DFT results

Calculations on Al4 Co3 Pt1 (R3) with LDA (remark: doubtful: it includes the strain energy of another functional's geometry) yield an energy relative to the composition-weighted average of PtAl and CoAl in their P213 forms of 23.38 meV atom⁻¹.
Calculations on the (100) face of Ag8 Al1 (I4/mmm) (t_film = 12.8 Å) with HSE06 (remark: doubtful) yield an electronic DOS in a window of about ±0.2 eV centered on the Fermi energy of 0.240 states/eV per atom.
In the lab, undoped O5 Ta2 (phase not stated) shows a band gap of 3.9 eV. With HLE17, we obtain for a Cr dopant on a Ta site in O5 Ta2 (Cmmm) (1 of 8 replaced) (remark: doubtful) a theoretical widest DOS gap near the Fermi level E_F of 0.945 eV.
With r²SCAN, we obtain for a Sb dopant on a Sn site in Pd1 Sn2 Zr6 (P31m) (1 of 6 replaced) an electronic DOS in a window of about ±0.4 eV centered on the Fermi energy of 0.877 states/eV per atom.
With MACE-MPA-0 (machine-learned potential), we obtain for Ni2AuIn (I-4m2) a Hill-averaged shear modulus G_H of 33.17 GPa, an aggregate Young's modulus Y (VRH) of 91.99 GPa, an elastic constant C11 of 152.9 GPa, an elastic constant C12 of 137.5 GPa, an elastic constant C13 of 115.3 GPa and an elastic constant C33 of 176.2 GPa.
With r²SCAN, we obtain for the (010) face of C4 Mo1 Si3 (Cm) (t_film = 4.6 Å) a work function Φ of 4.8 eV.
With r²SCAN, we obtain for an Ir dopant on a Ga site in MAX-phase V₂GaC (1 of 8 replaced) a lattice parameter along the a axis of 2.912 angstrom, a lattice parameter c of 12.82 angstrom, an average distance from the impurity site to the 12 nearest atoms of 2.804 angstrom and a relative change in mean atomic volume of -0.022 %.
With HSE03, we obtain for the (110) face of Ag2 Sc1 Y3 (P4/mmm) (t_film = 10.0 Å) (remark: doubtful: it includes the strain energy of another functional's geometry) an E_surf of 1.0 J/m².